Simulation summary

## SiF3CH3 on the Si-terminated tetragonal MoSi2(112) surface at an initial F coverage of 14.5 atoms/nm², surface cell area 1.24 nm²
rev-vdW-DF2 results
remark: this method missed its lab check on clean surfaces; the surface itself rearranges; the layer rearranges into a lower form than its reference; an adsorbed state may be short-lived; may include a further rebuilding of the surface
adsorbate binding energy (negative = attractive): -0.45 eV
shift in adsorption energy vs. the clean surface (positive if weaker): -0.14 eV

## pristine ruthenium (0001) substrate, surface Ru atom (bonded to 9 Ru, and to C and Co of the adsorbate; level with the adsorbate-free surface's top heavy atom; one of 2 alike) beside reacted CoCp(CO)2 (split into C6H5CoO (on Ru) and CO (on Ru)), adsorption density 0.99 nm⁻²
PBEsol ΔSCF on r2SCAN+rVV10 geometries results
remark: its lab check passed, but had no case like this; other products may be lower
Ru 3d5/2 XPS peak position on a Fermi-referenced binding-energy scale calibrated with one measured line: 279.72 eV
Ru 3d5/2 BE shift from the substrate signal: -0.27 eV

## ordered In0.75Al0.25As (space group P-43m), substitutional O on the As site (O_As), ordered phase of the alloy
DFT-HSE06 results
remark: a further charge may be stable; this method missed its lab check
highest thermodynamically stable charge state: 1 e
minimum stable charge q_min: -1 e

## 4H-SiC with SiO2 films on its polar faces, O atom (bonded to 1 H at 0.98 Å and 2 Si at 1.76 Å; 4.2 Å from the defect's centre; 4.3 Å into the amorphous SiO2 from the interface at the Si face (0001) of 4H-SiC) at an O vacancy (charge +2; 3.8 Å into the amorphous SiO2 from the interface at the C face (000-1) of 4H-SiC) in a stack
PBEsol ΔSCF on HSE06 geometries results
remark: atoms' shifts narrowly missed their lab check; one small model of the interface; atoms move off their sites
total minus initial-state O 1s BE shift, both measured from the mean line inside the amorphous SiO2 with the defect absent: 0.10 eV

## α-Al2O3 (space group R-3c), As on Al's site, charge -1, spin 1/2, about C3 symmetry, nucleus: Al with 6 O at 1.87 to 1.98 Å, 3.19 Å from the atom with the most spin
DD-PBE0 on HSE06 geometries results
remark: the isotropic part lacks core polarization
²⁷Al isotropic hyperfine coupling constant: -7.00 MHz
²⁷Al anisotropic hyperfine constant b (A∥ = a + 2b): 0.93 MHz

## AlHf (space group Cmcm), jump of one matrix hafnium atom into an adjacent vacant hafnium site, jump vector (0.5, 0.17, 0.5) in fractional coordinates, jump length 3.28 Å
PBEsol + a wind-force scattering model results
remark: the same calculation in r2SCAN missed its lab check; its sign is often wrong in transition metals
electron-wind parameter K = ρZ_wind for I ∥ jump vector, counted negative when the wind drives the atom along the electron flow: 91 uOhm cm

## amorphous SiO2 with 4.1 OH per nm², tricarbonyl(2,3-dimethylbutadiene)ruthenium adsorbed on a full inhibitor layer of butylphosphonic acid (bound by BuPO3H2 + OH* → PC4H10O3* + H2O; 3.4 per nm²), 1.45 nm² cell, gas at 10 Pa
transition-state theory on HSE06-D3(BJ)//r2SCAN+rVV10 results
remark: not checked against measurements; one patch of a glass that a learned potential made; the slab has a lower form; with estimated vibrations
lg θeq for molecular adsorption at 250 °C, with no reactions considered: -9.1

## the aqueous cleavage of the Ge-Si bond of Ge(OSiH3)2(SiH3)-SiH3 (a cluster model of SiGe under its native oxide) by F⁻, 3 further explicit waters, etchant at 1 mol/L, associative path
ωB97M-V/SMD//B3LYP-D4 results
remark: this method missed its lab check; no saddle was found, so a constrained structure stands in for it
electronic energy of TS1 (Ge–F bond formation) relative to the isolated reactants: -30.7 kJ/mol

## beta-N4Si3, substitutional As on the N site (As_N), charge 0, on the N site with 3 Si at 1.73 to 1.74 Å, atom: Si with 3 N at 1.72 to 1.75 Å and 1 As at 2.19 Å, 2.2 Å from the defect
PBEsol ΔSCF on r2SCAN geometries results
remark: such values missed their lab check; the frozen core may make Si's shifts 10 to 20% too large
Si 2p core-electron binding energy shift (ΔCEBE) relative to the pristine lattice: -0.70 eV

## bare (-111)-oriented monoclinic HfO2 surface, one impact of a neutral 50 eV Ar atom, incident along the normal, aimed at a point 0.1 Å from the highest Hf atom, on a line that passes 1.69 Å from O at the top and 0.10 Å from Hf 0.9 Å below the top, slab at 0 K, at the moment of the greatest force on the projectile
r2SCAN molecular dynamics results
remark: the pseudopotentials make the closest collision's repulsion too high; one trajectory, not a mean
force on the incident particle: 148.4 eV/Å
distance r from the incident particle to the nearest Hf atom: 1.37 Å
vertical distance of the projectile below the host's top atom (negative above it): -0.42 Å
instantaneous projectile kinetic energy: 2.25 eV

## clean (110) surface of tungsten, reaction Ru(PhEt)(Et-chd) → C16H21Ru* + H* (by C-H scission; Ru(PhEt)(Et-chd) = (1-ethyl-1,4-cyclohexadiene)(ethylbenzene)ruthenium), 1.13 nm² surface unit cell, gas-phase pressure of 10 Pa
transition-state theory on optB88-vdW//r2SCAN+rVV10 results
remark: r2SCAN+rVV10 missed its lab check on sticking probabilities; crowded by its periodic images; the adsorbed molecule has a nearly broken bond
Ea(from adsorbed state, 250 °C) in the Arrhenius rate law: 0.18 eV
log10 of the surface reaction rate constant relative to the adsorbed state, k in s⁻¹, T = 250 °C: 12.2

## yttrium and niobium co-doped ZrO2, monoclinic P21/c polymorph, 12.5% and 12.5% of cation sites respectively, unstressed, disorder represented by a single Zr24Y4Nb4O64 quasirandom cell
DFT-PBEsol results
mean static dielectric constant at fixed strain: 22.1
minimum principal value of the static relative permittivity tensor at fixed strain: 17.7
middle eigenvalue of the static dielectric tensor at fixed strain: 23.1
greatest principal value of the static relative permittivity tensor at zero strain change: 25.5

## beryllium–bromine neutral-atom pair in isolation, positive sign corresponds to δ+ on Br, lowest electronic state obtained
scalar-relativistic r2SCAN results
dipole moment at a separation of 0.1 Å: 1.26 D
dipole moment at a separation of 0.125 Å: 0.93 D
dipole moment at a separation of 0.15 Å: 0.69 D
dipole moment at a separation of 0.2 Å: 0.42 D
dipole moment at a separation of 0.25 Å: 0.51 D
dipole moment at a separation of 0.3 Å: 0.64 D

## gaseous V(NMe2)3, name: tris(dimethylamido)vanadium
binary-encounter-Bethe (BEB) theory on Hartree-Fock orbitals with an ωB97M-V threshold results
remark: not checked against measurements; Hartree-Fock's electronic state may differ from DFT's
total electron impact ionisation cross-section at 8 eV: 0.189 Å²
total electron impact ionisation cross-section at 10 eV: 0.770 Å²
total electron impact ionisation cross-section at 12 eV: 1.74 Å²
total electron impact ionisation cross-section at 15 eV: 3.90 Å²
total electron impact ionisation cross-section at 20 eV: 9.36 Å²
total electron impact ionisation cross-section at 30 eV: 17.8 Å²

## wurtzite-structure GaN with 4.17% of its cation sites occupied by B, (0001) thin film under +3% biaxial strain, one quasirandom Ga46B2N48 supercell
r2SCAN+rVV10 results
cell volume normalized per cation site: 23.08 Å^3
c/a axial ratio: 1.559
mean u parameter: 0.3832
mean in-plane stress (tensile positive): 12.3 GPa

## 4H-SiC (space group P63mc), Ge on C's site, 4H polytype, hexagonal (h) C site, charge +1, 1 unpaired electron, no free-carrier scattering, 1e20 defects/cm³, averaged over directions
HSE06 (partly with r2SCAN force constants) + T-matrix and Boltzmann transport results
remark: the same calculation in r2SCAN missed its lab check on dopants that give free carriers; leaves out scattering by the defect's spin or reorientation; rough, as its electronic state depends on the k-points; the force constants are rough
κL (300 K, defect mass perturbation only): 213 W/(m K)